HSEsol+SOC predicts that Pt3S2Se4 (No. 156) (in the Sn3S2Se4 lattice) has a calculated band-gap energy of 0.88 eV. DFT-HSE06 predicts that Ge2H3NaO5 (No. 1) has a calculated band-gap energy of 3.37 eV. DFT-PBEsol predicts that AgLuS2 (No. 5) has a calculated band-gap energy of 0.98 eV. PBEsol+D3 gives AsCdRb (No. 129) (in the KCdAs lattice) a calculated band-gap energy of 0.30 eV.